Within r2SCAN+rVV10, free-standing monolayer h-BN with a single N vacancy (simulation cell: periodic layer of 71 atoms) is found to have a highest filled level relative to the vacuum (upper face) of -3.67 eV and a lowest empty level relative to the vacuum (upper face) of -2.22 eV.
An O atom (bonded to 1 In, 1 Ga and 2 Zn; to 2 In and 2 Zn without the defect; 3.44 Å from the defect) at interstitial H (charge +1; as a hydroxyl; nearest metals Zn at 2.3 Å, In at 2.6 Å, Ga at 2.6 Å, Zn at 2.7 Å and In at 3.0 Å) in amorphous InGaZnO4 (cooled at 270 K/ps) was studied in HSE06 on r2SCAN geometries (remark: such values missed their lab check; a learned potential made the glass), where its ¹⁷O quadrupolar coupling constant C_Q equals -1.98 MHz.
A C atom (bonded to 2 H, C and Al; one of 2 alike) of intact adsorbed AlEt3 on am-Al$_2$O$_3$ with a surface F concentration of 7.2 at./nm² (surface coverage 0.90 nm⁻²) was studied in r2SCAN+rVV10 (remark: one small patch, and a learned potential made the glass; the surface is metastable, as it has a lower form; partly dissociated, with a bond stretched by over 18%; a bond of the surface opens), where its C–H bond length equals 1.10 angstrom, its C–C bond length equals 1.54 angstrom, its C–Al bond length equals 1.95 angstrom and its z − z(top heavy atom of the adsorbate-free surface) equals 1.2 angstrom.
Within DLPNO-CCSD(T)/CBS//B3LYP-D4 plus ωB97M-V/SMD solvation, Si-N bond scission by aqueous HCl in Si(NH$_2$)$_2$(OH)-NHSiH$_3$ (a model cluster for Si3N4) (reactants plus 3 explicit H2O, preformed etchant complex conc. 1 M, associative mechanism, alt. to lowest path found) (remark: this method missed its lab check; ωB97M-V's Si-N barriers are far below those from measured etch rates) is found to have a Gibbs free energy barrier at 25 °C (largest rise from the reactants or any preceding minimum) of 111.6 kJ mol⁻¹.
Within RPBE//r2SCAN+rVV10, H-adsorbed Ru(0001) (θ = 1.3 H/nm², initially adsorbate-free surface) (surface unit cell of 0.76 nm²) (remark: r2SCAN+rVV10 missed its lab check on level shifts) is found to have a work function Φ of 4.82 eV and a ΔWF vs. unmodified surface of 0.02 eV.
Within B3LYP-D4/C-PCM, the intermediate in the aqueous cleavage of the Si-Si bond of SiF3-SiH3 (a cluster model of silicon) by HF (3 further explicit waters, etchant at 1 mol/L, associative path; at this point: adduct) is found to have a length of the Si–Si bond to the leaving group of 2.344 angstrom.
Within r2SCAN+rVV10//rev-vdW-DF2, CH$_2$NH adsorption on Ru/Si-terminated CsCl-type RuSi(110) (remark: the same calculation in rev-vdW-DF2 missed its lab check on binding energies) is found to have a ΔG$_{ads}$ (harmonic approximation, 200 °C, 10 Pa) of -0.02 eV, a ΔG$_{ads}$ (harmonic approximation, 300 °C, 10 Pa) of 0.26 eV and a ΔG$_{ads}$ (harmonic approximation, 400 °C, 10 Pa) of 0.53 eV.
Within LAK on r2SCAN geometries, an O atom (bonded to 1 In and 3 Zn; to 2 In and 3 Zn without the defect; 3.56 Å from the defect) at interstitial H (charge -1; as a hydroxyl; nearest metals In at 2.3 Å, Zn at 2.4 Å, Zn at 2.6 Å, In at 2.7 Å and Zn at 2.7 Å) in amorphous indium-zinc oxide (1:3 In:Zn) (remark: such values missed their lab check; a learned potential made the glass; it may ionize in a larger cell; metals trap two of the electrons, and in HSE06 such forms are almost never as stable as charge +1) is found to have a ¹⁷O quadrupolar coupling constant C_Q of 0.87 MHz.
The reaction Al* + F* + Ga(NMe2)3(g) → Al(NMe2)* + GaF(NMe2)2(g) at the added Al atom (originally bonded to 5 F) on AlF$_3$/α-AlF$_3$(01-12) with one AlF$_3$ unit added (surface unit cell of 1.92 nm²) was studied in rev-vdW-DF2//r2SCAN+rVV10 (remark: not checked against measurements), where its reaction energy of ligand uptake equals -0.37 eV.
Within DFT-r2SCAN, an unsupported 1.07-nm-thick nanosheet with (111) faces, made of NiAl (Pm-3m, no. 221) (thickness 13 atomic layers, two Al-terminated surfaces, plus an ordered top-side N adlayer, areal density 7.1 at./nm², T = 300 K, I ∥ [1-21]) (remark: not checked against measurements) is found to have a conductance per unit width in the ballistic limit of 8.64 G₀/nm, a Sharvin conductance per unit area of 0.623 ×10¹⁵ S/m², an area-normalized ballistic conductance relative to bulk of 0.595, an electrical conductivity normalized to the bulk value for the same constant relaxation time of 0.378 and a ballistic conductance relative to the clean film along the same crystal direction of 0.918.
Within r2SCAN+rVV10, the polar Pca2₁ phase of HfO$_2$ with 3.12 cat.% Nb and N on 1.56% of anion sites (zero external stress, one special quasi-random Hf$_{31}$NbO$_{63}$N cell, domain-wall-free switching with interchange of the spacer and polar layers) (remark: this method missed its lab check; another path to the same state is lower; real films switch at far lower fields) is found to have an intrinsic E$_c$ from the steepest slope of the path (forward) of 16.0 MV/cm and an intrinsic coercive field from max. dE/dP along the path, backward switching of 16.4 MV/cm.
a lone iridium adatom at a close-packed Ir(100) step was studied in r2SCAN+rVV10, where its shortest distance to an Ir atom at the bottom of the step equals 2.53 angstrom, its Bader charge at the step's foot equals -0.05 e and its absolute Hirshfeld spin magnetic moment at the base of the step equals 0.00 Bohr magnetons.
An interstitial Mg atom ($\mathrm{Mg_{i}}$) in rhombohedral YOF (R-3m, no. 166) was studied in DD-RSH-CAM (remark: this charge state isn't settled), where its distance between Mg and its nearest neighbor O in the +2 charge state equals 2.06 angstrom and its distance between Mg and its nearest neighbor O in the 0 charge state equals 2.06 angstrom.
Within transition-state theory on HSE06-D3(BJ)//r2SCAN+rVV10, the reaction OH* + BuNH2 → C4H10N* + H2O (BuNH2 = butylamine) on methylated a-SiO$_2$ representing SiOCH, with surface densities of 2.8 nm⁻² for Si-CH$_3$ and 1.4 nm⁻² for OH (10 Pa gas pressure, 1.45 nm² cell) (remark: r2SCAN+rVV10 missed its lab check on sticking probabilities; one patch of a glass that a learned potential made; the slab may have a lower form) is found to have a common logarithm of the net per-site reaction rate in s⁻¹ at 150 °C, competition from other reactions ignored of -7.0, a common logarithm of the net per-site reaction rate in s⁻¹ at 250 °C, competition from other reactions ignored of -5.9, a common logarithm of the net per-site reaction rate in s⁻¹ at 350 °C, competition from other reactions ignored of -5.2 and a common logarithm of the net per-site reaction rate in s⁻¹ at 450 °C, competition from other reactions ignored of -4.6.
parallel-stacked bilayer WSe$_2$ along the AbA BcB → AbA CaC sliding path (2 GPa out-of-plane compression, bottom-to-top site notation, anions capitalized) was studied in r2SCAN+rVV10 (remark: not checked against measurements), where its single-layer 2D elastic constant C$_{11}$ equals 132.2 N/m and its single-layer 2D elastic constant C$_{12}$ equals 25.9 N/m.
Within DFT-r2SCAN, an O atom (bonded to 4 In; 3.21 Å from the defect) at interstitial H (charge -1; as a hydroxyl; nearest metals In at 2.5 Å, In at 2.5 Å, In at 2.8 Å, In at 3.0 Å and In at 3.1 Å) in amorphous indium-gallium oxide (3:1 In:Ga) (remark: such values missed their lab check; a learned potential made the glass; it may ionize in a larger cell; metals trap two of the electrons, and in HSE06 such forms are almost never as stable as charge +1; includes a lasting rearrangement of the glass) is found to have a ¹⁷O quadrupolar coupling constant C_Q of 2.32 MHz and a quadrupole asymmetry parameter η of 0.81.
Within ωB97M-V//ωB97X-D3(BJ), the gas-phase ion-pair formation e⁻ + Ir(NH2) → Ir⁺ + NH2⁻ + e⁻ (remark: not checked against measurements; a ground state's spin is unsure) is found to have a reaction threshold energy from thermochemistry at 0 K of 11.30 eV.
MoOCl$_4$* → MoCl$_4$* + O* on Mo(110) precovered with 5.3 Cl/nm² (1.12 nm² surface supercell) was studied in RPBE//rev-vdW-DF2 (remark: the saddle has no imaginary mode on a rigid slab; the layer rearranges into a higher form than its reference, and a lower one may exist; the barrier may be too low, as DFT didn't follow the whole path), where its transition-state energy relative to the gas-phase reactant equals -1.40 eV and its ΔE$_a$,app (covered − clean), with gas-phase reference states equals 2.36 eV.
Within RPBE//r2SCAN+rVV10, the etch step *Hf + *OH + HF(g) → *Hf-F + H2O(g) (HF turning OH into H2O) on amorphous HfO$_2$ (6.7 OH/nm²) (surface unit cell of 1.19 nm²) (remark: not checked against measurements; a better way to the gas may need less; one patch of a glass that a learned potential made; other bonds change too) is found to have a desorption energy of the product molecule of 0.32 eV.
gaseous W(CF3)F5 was studied in PBE0-D3(BJ), where its dipole moment of the molecule, μ equals 0.71 D, its E(HOMO) equals -9.82 eV, its calculated ΔE$_{HOMO}$-LUMO equals 5.24 eV, its E$_{ZPE}$ equals 70.3 kJ mol⁻¹, its S° at T = 298 K equals 436 J/(mol K) and its ω of the strongest IR band (harmonic) equals 721 cm⁻¹.
InGaZnO$_4$ (R3m) containing 3.1×10²¹ cm⁻³ of Zr_Zn defects (25% of Zn sites) (Ga/Zn layer-ordered crystal, periodic neutral dopants, pristine r2SCAN cell, no SOC) was studied in HSE06 on r2SCAN geometries (remark: not checked against measurements), where its E$_F$ − E$_C$ (rigid-band approximation, undoped host at the same electron concentration) equals 2.748 eV and its DOS(E$_F$) of the pristine host under equivalent rigid-band electron doping equals 5.3e+21 per eV per cm³.
Within r2SCAN+rVV10, one CH4 molecule in borophosphosilicate glass with three B and two P to 14 Si (modelled as Si28B6P4O75) (at one cell's bottleneck, in a ring of 5 Si, 2 B and 7 O atoms, centred 1.98 Å from the nearest atom of the undisturbed glass, closest contact H to O 2.03 Å, at the transition state) (remark: the glass is a bond-switching model; bonds of the glass change; counted from a lower form of the glass) is found to have a 13th highest harmonic vibrational wavenumber of the guest in the rigid glass of 330 cm⁻¹ and a 14th highest harmonic vibrational wavenumber of the guest in the rigid glass of 190 cm⁻¹.
Within DFT-r2SCAN, interstitial O in amorphous In-Ga-Zn oxide (In:Ga:Zn = 1:1:4) (at a site where it rests at charge 0 as a peroxide ion, with O bonded to Ga at 1.87 Å, Zn at 2.01 Å, and O bonded to In at 2.10 Å, Ga at 2.16 Å, Fermi level at the conduction band minimum, against ½O2) (remark: a learned potential made the glass; not checked against measurements, and a related check on crystals missed; one site in one model; includes a lasting rearrangement of the glass; the holes would rather be in the valence band) is found to have a formation energy in charge state 0 of 1.03 eV.
Within rev-vdW-DF2, Sn in place of one Ta atom 2.2 Å below the Ta(110) surface (remark: this method missed its lab check on pure metals) is found to have a substitution energy referenced to solid α-Sn and solid Ta of 0.35 eV and a segregation energy E$_{seg}$ with respect to the same type of site at a depth of 4.6 Å (negative if this site is favoured) of 0.51 eV.
OH adsorbed on bare rutile TiO2(110) (coverage 0.87 per nm², intact) was studied in HSE06-D3//r2SCAN+rVV10 (remark: not checked against measurements; the program warned about an electronic state; a self-trapped state could be lower; the gap nearly closes, so it's sensitive to the cell and method; depends on the slab's thickness; a bond of the surface opens), where its electronic adsorption energy ΔE$_{ads}$, exothermic negative equals -0.54 eV.
Within transition-state theory on HSE06-D3(BJ)//r2SCAN+rVV10, the reaction Si-H* + SiH3Cl → Si-SiH3* + HCl on silicon (100) surface, 2×1 dimer reconstruction, with one hydrogen atom on each dimer atom (10 Pa gas pressure, 1.18 nm² cell) (remark: r2SCAN+rVV10 missed its lab check on sticking probabilities; with estimated vibrations) is found to have a common logarithm of the net per-site reaction rate in s⁻¹ at 150 °C, competition from other reactions ignored of -15.9, a common logarithm of the net per-site reaction rate in s⁻¹ at 250 °C, competition from other reactions ignored of -12.6, a common logarithm of the net per-site reaction rate in s⁻¹ at 350 °C, competition from other reactions ignored of -10.2 and a common logarithm of the net per-site reaction rate in s⁻¹ at 450 °C, competition from other reactions ignored of -8.5.
Within r2SCAN on r2SCAN+rVV10 geometries, a surface W atom (bonded to 10 W, and to O of the adsorbate; 0.1 Å above the adsorbate-free surface's top heavy atom; one of 2 alike) beside intact adsorbed tricarbonyl(2,3-dimethylbutadiene)ruthenium on bare W(110) slab (surface coverage 0.88 nm⁻²) (remark: at best metastable, as a reacted form is lower) is found to have a Bader charge on W in the ground state of 0.21 e and a Bader charge of W with the core hole (hole charge included) of -0.34 e.
Within harmonic transition-state theory on RPBE//rev-vdW-DF2, the reaction CH3CH* → CH2CH* + H* on Si-terminated tetragonal MoSi2(112) is found to have a log10 of the rate constant of the forward reaction in s⁻¹ at 200 °C of 1.4, a log10 of the rate constant of the forward reaction in s⁻¹ at 300 °C of 3.4, a log10 of the rate constant of the forward reaction in s⁻¹ at 400 °C of 4.9 and a 300 °C reverse rate constant per site at unit coverages, log10(k/s⁻¹) of 0.5.
gaseous Sc(vinyl)Cl2 (name: dichloro(vinyl)scandium) was studied in ωB97M-V//ωB97X-D3(BJ), where its hole-orbital RMS radius (vertical ionisation) equals 1.5 angstrom.
cyclo[CH(CH$_3$)CH$_2$CH$_2$CH$_2$CH$_2$]_ads → cyclo[C(CH$_3$)CH$_2$CH$_2$CH$_2$CH$_2$]_ads + H_ads at the Al/Sc-terminated Al$_3$Sc(111) surface was studied in r2SCAN+rVV10//rev-vdW-DF2 (remark: the same calculation in rev-vdW-DF2 missed its lab check), where its intrinsic activation energy of the surface step, from the adsorbed reactant equals 1.23 eV and its transition-state energy relative to the gas-phase reactant equals 0.70 eV.
Within r2SCAN+rVV10, the reaction O-H* + Ru(EtCp)2 → O-Ru(EtCp)* + EtCpH (Ru(EtCp)2 = bis(ethylcyclopentadienyl)ruthenium) at a full inhibitor layer of acetylacetone (enol) (bound by Hacac + OH* → C5H7O2* + H2O; 3.1 per nm²), less one molecule per cell, on OH-terminated amorphous Ta$_2$O$_5$ (4.7 OH nm⁻²) (1.27 nm² surface unit cell) (remark: one patch of a glass that a learned potential made; the slab has a lower form) is found to have a Bader atomic charge of the O atom taking part in the reaction, at the transition state of -1.25 e, a Bader atomic charge of the H atom taking part in the reaction, at the transition state of 0.44 e, a Bader atomic charge of the Ru atom taking part in the reaction, at the transition state of 0.79 e and a Bader atomic charge of the C atom taking part in the reaction, at the transition state of -0.20 e.
Within HSE06 ΔSCF on r2SCAN+rVV10 geometries, a Cl atom (bonded to Hf, and to Zr of the surface; one of 2 alike) of intact adsorbed HfCl4 on clean monoclinic ZrO$_2$(-111) slab (surface coverage 0.75 nm⁻²) (remark: its lab check passed, but had no case like this; partly dissociated, with a bond stretched by over 18%) is found to have a Cl 2p3/2 BE (vs. E$_{vac}$ of the adsorbate-free surface, one-point calibration to experiment) of 203.60 eV.